Computed values

* Re1 S3 Te1 W1 [P3m1], sheared by +3.38% between the [0001] and [1-100] axes: r²SCAN+D3(BJ) average nearest-neighbor distance ⟨dNN⟩ 2.451 Å, minimum first-shell coordination distance d_min of S 2.345 Å, maximum distance from S to its first-shell neighbors 2.413 Å
* Cr3N [P-6m2], on the lattice of Co3N: DFT (PBEsol) average nearest-neighbor distance ⟨dNN⟩ 2.069 Å, mean first-shell distance ⟨R⟩ for the Cr site 2.321 Å
* Zn3ScS4 [Cmmm], on the lattice of Mg3ScS4: r2SCAN meta-GGA average nearest-neighbor distance ⟨dNN⟩ 2.595 Å, Zn-site bond length averaged over the 6 nearest neighbours 2.600 Å
* Hf₂ZrTi₃N₆ (hafnium zirconium titanium nitride) [C2/m], +1.6% [100] uniaxial strain, lateral dimensions fixed: r2SCAN meta-GGA average nearest-neighbor distance ⟨dNN⟩ 2.182 Å, minimum first-shell coordination distance d_min of Hf 2.228 Å, maximum distance from Hf to its first-shell neighbors 2.238 Å
* CuGaW₂O₆ (copper gallium tungsten oxide) [R3], (0001) plane strained biaxially by +1.6%, remaining dimensions unchanged: r2SCAN meta-GGA average nearest-neighbor distance ⟨dNN⟩ 1.977 Å, minimum first-shell coordination distance d_min of W 2.047 Å, maximum distance from W to its first-shell neighbors 2.096 Å
* wurtzite AlN [P6₃mc], (10-10) plane strained biaxially by -3.6%, remaining dimensions unchanged: r2SCAN meta-GGA average nearest-neighbor distance ⟨dNN⟩ 1.841 Å, minimum first-shell coordination distance d_min of N 1.841 Å, maximum distance from N to its first-shell neighbors 1.852 Å
* ScVO4 [I41/amd], on the lattice of DyVO4: DFT (PBEsol) average nearest-neighbor distance ⟨dNN⟩ 1.822 Å, Sc-site bond length averaged over the 8 nearest neighbours 2.339 Å
* C1 N3 Ru1 Ti3 [P4mm], in the Ti₃NbCN₃ lattice: r2SCAN meta-GGA average nearest-neighbor distance ⟨dNN⟩ 2.065 Å, Ru-site bond length averaged over the 6 nearest neighbours 2.171 Å
* As1 Ba2 Cl1 [R-3m], in the Ba₂PCl lattice: DFT (PBEsol) average nearest-neighbor distance ⟨dNN⟩ 3.203 Å, As-site bond length averaged over the 6 nearest neighbours 3.167 Å
* LiNbO3-type MgTiO₃ [R3c], (10-10) plane strained biaxially by +2%, remaining dimensions unchanged: r2SCAN meta-GGA average nearest-neighbor distance ⟨dNN⟩ 1.895 Å, minimum first-shell coordination distance d_min of O 1.846 Å, maximum distance from O to its first-shell neighbors 2.208 Å
* Ag2 Ge1 S2 Te2 Zn1 [Fmm2], in the Ag₂ZnSnS₂Te₂ lattice: r2SCAN meta-GGA average nearest-neighbor distance ⟨dNN⟩ 2.480 Å, Ge-site bond length averaged over the 4 nearest neighbours 2.469 Å
* N1 O2 Sr1 V1 [P4mm], in the SrNbNO₂ lattice: r2SCAN meta-GGA average nearest-neighbor distance ⟨dNN⟩ 1.970 Å, V-site bond length averaged over the 5 nearest neighbours 1.930 Å